r²SCAN run on Rh2CuPb (No. 225) finished: center of gravity of the occupied Cu d-projected DOS = -2.30 eV
r²SCAN run on Pd2Cu (No. 71) finished: center of gravity of the occupied Cu d-projected DOS = -2.01 eV
PBEsol run on Pd2PtCu (No. 65) finished: center of gravity of the occupied Cu d-projected DOS = -1.87 eV
r²SCAN run on Rh2CuIn (No. 225) finished: center of gravity of the occupied Cu d-projected DOS = -2.17 eV
r²SCAN run on PdCu4 (P42/m) finished: center of gravity of the occupied Cu d-projected DOS = -2.71 eV
r²SCAN run on Heusler Rh2CuSn finished: center of gravity of the occupied Cu d-projected DOS = -2.33 eV